Calculated properties

Within HSE06, a native O interstitial (Oᵢ) in HZO (space group Pc) (spin-polarized, total moment 1 μB at charge state -1 and 0 μB at charge state -2) (remark: one charge is never the lowest (negative U)) is found to have a ΔQ (-1/-2) of 3.40 amu^½ Å and a maximum displacement of any atom between the q = -1 and q = -2 geometries of 0.31 Å.

Within r2SCAN, Al on Ga's site next to a vacancy of O in β-Ga2O3 (space group C2/m) (on the Ga site with 6 O neighbours at a mean 2.00 Å and the O site with 4 Ga neighbours at a mean 2.01 Å, net spin 0 μB at charge +2 and 1 μB at charge +1, in a metastable form at charge +1) (remark: one charge is never the lowest (negative U); it has rearranged away from the named sites; the pair isn't bound at some charges) is found to have a ΔQ (+2/+1) of 2.53 amu^½ Å and a maximum displacement of any atom between the q = +2 and q = +1 geometries of 0.14 Å.

Interstitial Al in α-Al2O3 (space group R-3c) (net spin 0 μB at charge +1 and 1 μB at charge 0, in a metastable form at charge +1) was studied in HSE06, where its ΔQ (+1/0) equals 2.80 amu^½ Å and its maximum displacement of any atom between the q = +1 and q = 0 geometries equals 0.43 Å.

A Hg dopant on a Ti site (Hg_Ti) in antiferrodistortive STO (net spin moment: 0 μB for charge 0, 1 μB for charge -1, metastable defect configuration for charge 0) was studied in DD-r2SCAN (remark: one charge is never the lowest (negative U); depends on the cell's size; may include a distortion of the host itself), where its ΔQ (0/-1) equals 2.44 amu^½ Å and its maximum displacement of any atom between the q = 0 and q = -1 geometries equals 0.20 Å.

Within HISS, a Si-site vacancy (V_Si) in tetragonal zirconium orthosilicate (space group I4₁/amd) (net spin moment: 0 μB for charge -2, 1 μB for charge -3, metastable defect configuration for charge -3) (remark: one charge is never the lowest (negative U)) is found to have a ΔQ (-2/-3) of 2.30 amu^½ Å and a maximum displacement of any atom between the q = -2 and q = -3 geometries of 0.15 Å.

Within HISS, the vacancy–Hf complex (V_N–Hf_Al) in wurtzite aluminum nitride (spin-polarized, total moment 0 μB at charge state +2 and 1 μB at charge state +1) (remark: the pair isn't bound at some charges) is found to have a ΔQ (+2/+1) of 1.56 amu^½ Å and a maximum displacement of any atom between the q = +2 and q = +1 geometries of 0.14 Å.

The vacancy–Ag complex (V_Zn–Ag_Zn) in wurtzite zinc(II) oxide (space group P6₃mc) (spin-polarized, total moment 1 μB at charge state 0 and 0 μB at charge state -1) was studied in DD-r2SCAN, where its ΔQ (0/-1) equals 2.50 amu^½ Å and its maximum displacement of any atom between the q = 0 and q = -1 geometries equals 0.14 Å.

Within r2SCAN, the vacancy–Zn complex (V_As–Zn_Ga) in zincblende gallium(III) arsenide (space group F4̄3m) (spin-polarized, total moment 1 μB at charge state -1 and 0 μB at charge state -2) (remark: one charge is never the lowest (negative U)) is found to have a ΔQ (-1/-2) of 8.23 amu^½ Å and a maximum displacement of any atom between the q = -1 and q = -2 geometries of 0.72 Å.

Within r2SCAN, the C–P complex (Cᵢ–P_C) in 4H-silicon carbide (hexagonal C site, spin moment 0 μB in charge state +1 and 1 μB in charge state 0) (remark: may be a broken-symmetry spin state; it has rearranged away from the named sites) is found to have a ΔQ (+1/0) of 4.37 amu^½ Å and a maximum displacement of any atom between the q = +1 and q = 0 geometries of 0.52 Å.

B on Si's site in HfSiO4 (space group I41/amd) (net spin 2 μB at charge +1 and 1 μB at charge 0) was studied in HSE06 (remark: the same atoms are lower as another defect), where its ΔQ (+1/0) equals 3.09 amu^½ Å and its maximum displacement of any atom between the q = +1 and q = 0 geometries equals 0.19 Å.

Within HISS, an Ag dopant on a Si site (Ag_Si) in low quartz (silicon dioxide) (net spin moment: 1 μB for charge -2, 0 μB for charge -3, metastable defect configuration for charge -3) (remark: an unsure charge correction) is found to have a ΔQ (-2/-3) of 7.78 amu^½ Å and a maximum displacement of any atom between the q = -2 and q = -3 geometries of 0.76 Å.

Within HSE06, interstitial H near the a-Al₂O₃/a-SiO₂ interface (0.7 Å from interface 1 in a-SiO₂, bonded to 1 O for q = +1 and to 2 Al for q = -1) (remark: one site in one model; a metastable level; this method missed its lab check; includes rebonding) is found to have a ΔQ (+1/0) of 3.3 amu^½ Å.

Ti on Hf's site next to interstitial N in monoclinic HfO2 (space group P21/c) (net spin 1 μB at charge -2 and 0 μB at charge -3, in a metastable form at charge -2) was studied in DD-r2SCAN (remark: one charge is never the lowest (negative U); the same atoms are lower as another defect), where its ΔQ (-2/-3) equals 5.62 amu^½ Å and its maximum displacement of any atom between the q = -2 and q = -3 geometries equals 0.38 Å.

Within HSE06, C on Si's site near the interface of SiO2 on the polar faces of 4H-SiC (model 3) (0.8 Å into the 4H-SiC from interface 1, the Si face, (0001), of 4H-SiC against SiO2, at a site bonded to 3 C + 1 O) (remark: one site in one model; its rebonding leaves an atom further out short of a bond; this method missed its lab check; includes rebonding) is found to have a ΔQ (+2/0) of 13.9 amu^½ Å.

A N dopant on a S site (N_S) in cubic zinc sulphide (spin-polarized, total moment 1 μB at charge state +2 and 0 μB at charge state +1) was studied in HISS (remark: it has rearranged away from the named sites), where its ΔQ (+2/+1) equals 6.62 amu^½ Å and its maximum displacement of any atom between the q = +2 and q = +1 geometries equals 0.59 Å.

interstitial H near the HfO₂/GaN(0001) interface (HfO₂ on N-face GaN(0001̄), interface 2, 5.1 Å deep in the GaN, 1 N neighbours for q = +1, 3 Ga for q = -1) was studied in HSE06 (remark: one site in one model; this method missed its lab check; includes rebonding), where its ΔQ (+1/-1) equals 12.2 amu^½ Å.

Within HSE06, interstitial H near the Al₂O₃/In₀.₅Ga₀.₅As(110) interface (0.2 Å into the amorphous Al2O3 from interface 2, the lower (110) face of In0.5Ga0.5As against Al2O3, bonded to 1 As at charge +1, bonded to 1 Al + 1 Ga at charge -1) (remark: one site in one model; one charge is only metastable; includes a wider rearrangement of the stack; this method missed its lab check; includes rebonding) is found to have a ΔQ (+1/-1) of 21.0 amu^½ Å.

An Au dopant on a Si site (Au_Si) in zincblende SiGe (ordered alloy, total magnetic moment 0 μB for q = -1 and 1 μB for q = -2) was studied in r2SCAN (remark: the spin is unsure; the same atoms are lower as another defect; one charge would lose its carrier to a band), where its ΔQ (-1/-2) equals 1.86 amu^½ Å and its maximum displacement of any atom between the q = -1 and q = -2 geometries equals 0.08 Å.

Within r2SCAN, the F–P complex (Fᵢ–P_N) in wurtzite gallium(III) nitride (net spin moment: 1 μB for charge +2, 0 μB for charge +1, metastable defect configuration for charge +1) (remark: it has rearranged away from the named sites; one charge is never the lowest (negative U)) is found to have a ΔQ (+2/+1) of 2.95 amu^½ Å and a maximum displacement of any atom between the q = +2 and q = +1 geometries of 0.37 Å.

An interstitial H atom (Hᵢ) in rutile titania (spin-polarized, total moment 0 μB at charge state +1 and 1 μB at charge state 0) was studied in DD-r2SCAN (remark: depends on the cell's size), where its ΔQ (+1/0) equals 2.32 amu^½ Å and its maximum displacement of any atom between the q = +1 and q = 0 geometries equals 0.12 Å.

La on Ca's site in CaF2 (space group Fm-3m) (net spin 1 μB at charge 0 and 0 μB at charge -1, in a metastable form at charge 0) was studied in HISS, where its ΔQ (0/-1) equals 2.47 amu^½ Å and its maximum displacement of any atom between the q = 0 and q = -1 geometries equals 0.32 Å.

A Cr dopant on a B site (Cr_B) in c-boron arsenide (spin-polarized, total moment 2 μB at charge state +1 and 3 μB at charge state 0) was studied in HSE06 (remark: may be a broken-symmetry spin state), where its ΔQ (+1/0) equals 2.77 amu^½ Å and its maximum displacement of any atom between the q = +1 and q = 0 geometries equals 0.20 Å.

Cr on La's site in hexagonal La2O3 (space group P-3m1) (net spin 4 μB at charge -1 and 5 μB at charge -2, in a metastable form at charge -1) was studied in HSE06 (remark: one charge is never the lowest (negative U); the spin is unsure), where its ΔQ (-1/-2) equals 3.77 amu^½ Å and its maximum displacement of any atom between the q = -1 and q = -2 geometries equals 0.37 Å.

Within HSE06, a native N interstitial (Nᵢ) in cubic boron nitride (space group F4̄3m) (spin-polarized, total moment 2 μB at charge state +1 and 1 μB at charge state 0) is found to have a ΔQ (+1/0) of 0.66 amu^½ Å and a maximum displacement of any atom between the q = +1 and q = 0 geometries of 0.07 Å.